| crystal | case | functional | remark | result |
|---|---|---|---|---|
| WCl5 adsorbed on bare RuAl(110) | coverage 1.00 per nm², intact | rev-vdW-DF2 | the same calculation in r2SCAN+rVV10 missed its lab check; at best metastable, as a reacted form is lower in r2SCAN+rVV10 | adsorption energy (negative if bound) -4.06 eV |
| hydroxylated α-Al2O3(0001), with 15.3 bridging OH per nm² | Hf atom (in C6H16HfN2; bonded to 2 N, and to 3 O of the surface) of the adsorbed product of the step O-H* + O-Hf(NEtMe)3* → (O)2Hf(NEtMe)2* + HNEtMe (earlier: Hf(NEtMe)4 binds at O-H and loses NEtMe as HNEtMe), coverage 0.73 per nm² | PBEsol ΔSCF on r²SCAN+rVV10 geometries | not checked against measurements; the product may have lower forms; less sure for a transition metal in a compound | core-level Hf 4f7/2 binding-energy shift (relative to Hf bonded to 4 N in gaseous Hf(NEtMe)4) -0.44 eV |
| the aqueous cleavage of the Si-As bond of Si(OH)3-AsH2 (a cluster model of arsenic-doped silicon) by F⁻ | 3 further explicit waters, etchant at 1 mol/L, associative path | ωB97M-V/SMD//B3LYP-D4 | this method missed its lab check | electronic energy of the product complex relative to the separated reactants -115.0 kJ/mol |
| regular C-C bond near the interface of SiO$_{2}$ with the (0001) and (000-1) faces of 4H-SiC (model 4) | 1.1 Å into the 4H-SiC from interface 1, the Si face, (0001), of 4H-SiC against SiO2, at a site bonded to 1 C + 3 Si | HISS | one site in one model; one charge is only metastable; the defect moves or rebonds away from this site; the same calculation in HSE06 missed its lab check | transition level above valence band of 4H-SiC (+1/0) -0.63 eV |
| the gas-phase dissociative electron attachment e⁻ + HfCl3(acac) → HfCl2(acac)⁻ + Cl | acac: acetylacetonato | r²SCAN-D4//ωB97X-D3(BJ) | not checked against measurements; a ground state's spin is unsure | thermochemical threshold energy at 0 K 3.41 eV |
| a-InGaZnO$_{4}$ | O atom (bonded to 2 In, 1 Ga and 1 Zn; 3.78 Å from the defect) at interstitial H (charge -1; as H on metal; nearest metals Zn at 1.8 Å, Ga at 1.8 Å, In at 2.1 Å, In at 2.7 Å and Zn at 3.1 Å) | LAK on r²SCAN geometries | such values missed their lab check; a learned potential made the glass; usually not the lowest form at this charge | quadrupole coupling C_Q of ¹⁷O -1.49 MHz |
| reaction Ni(Me-amd)* → Ni* + Me-amd* on Al/Ni-terminated NiAl(110) precovered with 5.3 Al(CH3) per nm² | 0.94 nm² cell, Me-amd: N,N'-dimethylacetamidinate | rev-vdW-DF2 | this method puts whole depositions too far uphill; an adsorbed state may be short-lived | reaction energy (each species adsorbed separately) -0.57 eV |
| substitutional S on Al sites at the Al$_{3}$Sc(111)/O-terminated α-quartz SiO$_{2}$(0001) coincidence interface | most stable site, one solute atom per 0.87 nm², matched at 3:4 surface cells, rotated by 30°, SiO2 strained by 1.7% and 1.7% | r2SCAN | an idealized interface, with no sites tried inside the SiO2; the partner has distorted; a lower structure may exist | shortest S-Al distance from the solute 2.39 Å; shortest S-Sc distance from the solute 2.67 Å; shortest S-O distance from the solute 2.99 Å; Voronoi volume of the S solute 20.3 Å³ |
| gaseous MoO2MeCl⁻ | doublet, anion of: chloro(methyl)dioxomolybdenum | ωB97X-D3(BJ) | - | zero-point energy 1.159 eV; lowest harmonic wavenumber 122 cm-1; highest harmonic wavenumber 3120 cm-1 |
| yttrium on the hafnium sublattice at the 90-degree head-to-tail (011) domain wall in Pca21-phase Hf$_{0.5}$Zr$_{0.5}$O$_{2}$ | a twin that exchanges b and c, by the operation (a,c,b), cations ordered in planes that alternate along a, charge -1, defect at (0, 0, 0) of the non-polar parent's cell, one defect per 75 Å² of wall | r²SCAN+rVV10 | not checked against measurements; the periodic cell distorts the wall's potential step; uncorrected for its images' field, which can attract the wall | size of its energy difference between the two domains 0.000 eV |
| m-HfO$_{2}$ | S$_\text{O}$-C$_\text{O}$, charge +2, at a 3-fold site of O, C1 symmetry | r2SCAN | the structure may be metastable in r2SCAN | bond length C-O (at the defect) 1.521 Å; net spin moment 0 μB |
| gaseous Nb(NEt2) | name: (diethylamido)niobium | ωB97M-V//ωB97X-D3(BJ) | - | Nb 5s share of the orbital emptied by vertical ionization 68 %; Nb 4d share of the orbital emptied by vertical ionization 26 %; root-mean-square radius of the orbital emptied by vertical ionization 1.9 Å |